First-principles data

- β-Si3N4(0001) with a NH2 coverage of 6.0 nm⁻² and a NH coverage of 6.0 nm⁻², etch step (*N)2(*NH)SiF + HF(g) + H2O(g) → (*N)(*NH)SiF2 + *NH + H2O(g) (HF breaking the Si-N back bond (to *N), with H2O as the proton's relay), 1.50 nm² supercell: HSE06-D3(BJ)//r²SCAN+rVV10 (remark: not checked against measurements; a better way to the gas may need less) desorption energy of the gaseous product 0.44 eV
- TaC (Fm-3m), dissolved Os, rich limits set by the pure elements or spontaneous vacancies, ignoring other compounds: optB86b-vdW on r²SCAN geometries (remark: the same calculation in r2SCAN missed its lab check) equilibrium activation energy of diffusion by Ta vacancies, from its most stable site (Ta-rich) 7.57 eV, equilibrium activation energy of diffusion by C vacancies, from its most stable site (Ta-rich) 5.53 eV, equilibrium activation energy of diffusion by Ta vacancies, from its most stable site (C-rich) 6.98 eV, equilibrium activation energy of diffusion by C vacancies, from its most stable site (C-rich) 7.33 eV
- bare Al(111), ordered monolayer of the alcohol C10H5F17O (R-OH → RO* + ½ H2, R = 1H,1H,2H,2H-perfluorodecyl), 2.9 molecules per nm², 1 per cell: rev-vdW-DF2 (remark: this kind of calculation missed its lab check; such changes were mostly too negative; a thicker slab binds a little more weakly) change in work function on coating -0.67 eV
- intermediate complex on the reactant side of the transition state for the gas-phase insertion YCl3 + SiF2 → Y(SiClF2)Cl2, singlet state: PW6B95-D3(BJ)//ωB97X-D3(BJ) (remark: not checked against measurements) enthalpy at 298 K relative to the separated reactants -112.6 kJ/mol
- hydroxylated wurtzite ZnO(0001) (5.6 bridging OH/nm²), C atom (bonded to H and 2 C; one of 3 alike) of intact adsorbed pyridine, 0.92 nm⁻² coverage: PBEsol ΔSCF on r²SCAN+rVV10 geometries (remark: not checked against measurements; the slab has an unscreened polarization field; a bond of the surface opens; less sure, as electrons probably drifted into a level that the hole pulls down) core-level C 1s binding-energy shift (relative to C bonded to H and 2 C in gaseous pyridine, a mean over 3 such atoms) -1.42 eV
- polar orthorhombic Hf0.5Zr0.5O2 (space group 29) with cation-site Sr at 3.12% and compensating O vacancies on 1.56% of the O sublattice, (001) film, +1% biaxial strain, Zr16Hf15SrO63 SQS cell, homogeneous polarization switching via Pbcm with O crossing the cation planes: r²SCAN+rVV10 (remark: not checked against measurements) switching barrier 149.2 meV per formula unit, energy of the reversed state relative to the start, with the dopants left in place 0.8 meV per formula unit, spontaneous polarization (half the charge switched along c) 66.3 μC/cm²
- monoclinic ZrO2 (P21/c), Al on Zr's site next to Ta on Zr's site, charge +1, spin 1/2, about C1 symmetry, nucleus: Zr with 7 O at 2.04 to 2.31 Å, 2.31 Å from the atom with the most spin: HSE (remark: a lower, rearranged state exists; the isotropic part is numerically unsure by about 3 MHz; the isotropic part lacks core polarization) isotropic ⁹¹Zr hyperfine coupling a 8.84 MHz
- diamond-cubic germanium, Bi–vacancy pair (E center), at the measured lattice, charge 0, spin 1/2, about Cs symmetry, nucleus: Bi with 3 Ge at 2.76 to 2.77 Å, part of the defect, 3.28 Å from the atom with the most spin: HSE (remark: probably depends on the cell's size; sensitive to the k-mesh) net spin on the atom (in its Voronoi cell) -0.002 electrons, net p spin on the atom (in its PAW sphere) -0.013 electrons, net d spin on the atom (in its PAW sphere) 0.006 electrons